monoclinic Hf3ZrO [Cm] | linear response in r2SCAN | electron-phonon coupling λ in r2SCAN 0.46
monoclinic Ba12Pt5Ag [C2/m] | linear response in r2SCAN | electron-phonon coupling λ in r2SCAN 0.17
Ni2TaAl [Fm-3m] | linear response in r2SCAN | electron-phonon coupling λ in r2SCAN 0.86
rhombohedral Lu3Pt4 [R-3] | linear response in r2SCAN | electron-phonon coupling λ in r2SCAN 0.31
monoclinic Th5Rh2 [C2/c] | linear response in r2SCAN | electron-phonon coupling λ in r2SCAN 0.88
monoclinic HfZr2C2 [C2/m] | linear response in r2SCAN | electron-phonon coupling λ in r2SCAN 0.28
tetragonal Pa3Al [I4/mmm] | linear response in r2SCAN | electron-phonon coupling λ in r2SCAN 0.41
orthorhombic SrPd4As2 [Cmmm] | linear response in r2SCAN | electron-phonon coupling λ in r2SCAN 0.76
rhombohedral Zr8C4O3 [R-3m] | linear response in r2SCAN | electron-phonon coupling λ in r2SCAN 0.39
tetragonal La5AsS4 [I4/mmm] | linear response in r2SCAN | electron-phonon coupling λ in r2SCAN 0.35
orthorhombic Ti2ZnB2 [Cmmm] | linear response in r2SCAN | electron-phonon coupling λ in r2SCAN 0.21
hexagonal Ti2InN [P63/mmc] | linear response in r2SCAN | electron-phonon coupling λ in r2SCAN 0.45
YPt7Ge2 [I4/mmm] | linear response in r2SCAN | electron-phonon coupling λ in r2SCAN 0.18
cubic YPd3S4 [Pm-3n] | linear response in r2SCAN | electron-phonon coupling λ in r2SCAN 0.61
monoclinic Sc6GeS3 [C2/m] | linear response in r2SCAN | electron-phonon coupling λ in r2SCAN 0.32